rhombohedral lanthanum aluminate (#167), Ge at the La position by r2SCAN with HSE06 band edges (remark: this method missed its lab check on levels) -> no-phonon line energy for electron trapping by the defect in charge state +1 3.13 eV, reorganisation energy λ for electron capture by a centre of charge +1 1.61 eV, mean phonon energy of the q → q − 1 electron-capture transition with q = +1 62 meV, lower-bound Huang-Rhys factor for capture of an electron by the defect with charge +1 26.0, classical electron capture barrier for charge state +1 0.36 eV, free-to-bound emission linewidth at room temperature (electron capture in charge state +1) 0.81 eV
5-atom Mg cluster on α-SiO2(101) (cristobalite) with a surface F density of 4.9 nm⁻², most stable configuration found, no reaction with the surface by r2SCAN+rVV10 (remark: this method missed its lab check) -> per-atom dissociation energy of the supported cluster into isolated adatoms 0.39 eV, single-atom removal energy, referenced to an isolated adatom on the surface 0.43 eV, formation energy per atom relative to the bulk metal 1.30 eV, Eb = (E_slab + n E_atom − E_cluster/slab)/n 0.52 eV, fragmentation energy into adsorbed clusters of 3 and 2 atoms 1.30 eV
SiHI2(ads) on Mo3Si(110) (Si-term., 3.7 PF3/nm² preadsorbed), supercell area of 1.35 nm² by rev-vdW-DF2 (remark: the layer rearranges into a higher form than its reference, and a lower one may exist; an adsorbed state may be short-lived) -> q_Bader(ads) -0.08 e, Δφ on adsorption -0.13 eV, harmonic ν_max of the adsorbate 2158 1/cm
aqueous reaction with reactants Cl2 and SiH2(GeH3)2 and products SiH2Cl(GeH3) and GeH3Cl, in pure water, 1 M undissociated molecules, continuum solvation only by PBE0-D3(BJ)/SMD//B3LYP-D4 (remark: checked against only a few measurements) -> ΔrG(25 °C) -316.6 kJ mol⁻¹
monoclinic zirconia (#14), Si at the Zr position neighboring Ti at the Zr position, ground-state structure at each charge state q by DD-r2SCAN (remark: the supercell may bias an open shell's anisotropy; not checked against measurements) -> change in formation energy per unit tensile biaxial strain in the (001) plane for charge state -1 with the Fermi level at the valence band maximum 170 meV/%, dE_f/dε (uniaxial stress ∥ [100], tensile ε > 0, q = -1, EF = E_VBM) -13 meV/%
baddeleyite-type hafnium oxide, S at the O position neighboring Ti at the Hf position, spin-1 defect with charge -2, at the oxygen site surrounded by 3 hafnium atoms at an average of 2.08 Å, symmetry close to C1 by r2SCAN on HSE06 geometries -> total spin population on the Hf atoms 0.21 electrons, total spin population on the O atoms 0.29 electrons, total spin population on the S atoms 0.03 electrons, total spin population on the Ti atoms 1.48 electrons
Cu (Fm-3m), ordered alloy with Ta on 1 of 16 Cu sites, neutral Cu15Ta cell of symmetry Im-3m, in tension along [110], other stresses relaxed by r2SCAN -> volume strain εV in tension at ε = 1% 0.3 %, volume strain εV in tension at ε = 2.5% 0.6 %, volume strain εV in tension at ε = 5% 1.0 %, volume strain εV in tension at ε = 6.2% 1.1 %, volume strain εV in tension at ε = 7.5% 1.2 %
SnF4 (001) surface, reaction Sn* + 4 F* + 4 Si(CH3)3(OCH3)(g) → Sn vacancy + Sn(OCH3)4(g) + 4 SiF(CH3)3(g) at a top Sn atom (originally bonded to 6 F), 1.65 nm² supercell by rev-vdW-DF2//r2SCAN+rVV10 (remark: r2SCAN+rVV10 missed its lab check on which materials etch) -> energy of the overall reaction per atom removed 2.37 eV
reaction Hf(HCl)(NH2)CpCl* → Hf(NH2)CpCl* + HCl* on Hf/N-terminated HfN(100) by RPBE//rev-vdW-DF2 (remark: a reactant or product has no intact minimum; the top lies below the separated reactants or products) -> forward barrier Ea,fwd, referenced to the adsorbed reactant -0.04 eV
surface reaction CH2CCH2O_ads → CH2CCH2_ads + O_ads on single-crystal Co(0001) by harmonic transition-state theory on r2SCAN+rVV10//rev-vdW-DF2 (remark: the same calculation in rev-vdW-DF2 missed its lab check on barriers) -> log₁₀ of the forward rate constant kf (s⁻¹) at 200 °C 8.2, log₁₀ of the forward rate constant kf (s⁻¹) at 300 °C 9.0, log₁₀ of the forward rate constant kf (s⁻¹) at 400 °C 9.6
amorphous InGaZnO4 quenched at 3 K/ps, O atom (bonded to 1 In and 3 Ga; to 1 In and 2 Ga without the defect; 3.62 Å from the defect) at interstitial H (charge -1; as a hydroxyl; nearest metals Zn at 2.5 Å, In at 2.6 Å, In at 2.7 Å, In at 2.7 Å and In at 2.7 Å) by r2SCAN (remark: such values missed their lab check; a learned potential made the glass; metals trap two of the electrons, and in HSE06 such forms are almost never as stable as charge +1; includes a lasting rearrangement of the glass) -> C_Q(¹⁷O) 2.24 MHz, quadrupolar asymmetry parameter ηQ 0.50
non-crystalline In–Ga–Zn oxide with [In]:[Ga]:[Zn] = 10:1:1, O atom (bonded to 4 In; 2.63 Å from the defect) at interstitial H (charge +1; as a hydroxyl; nearest metals In at 2.8 Å, In at 2.9 Å, In at 2.9 Å, In at 3.0 Å and In at 3.0 Å) by HSE06 on r2SCAN geometries (remark: such values missed their lab check; a learned potential made the glass; includes a lasting rearrangement of the glass) -> C_Q(¹⁷O) 1.35 MHz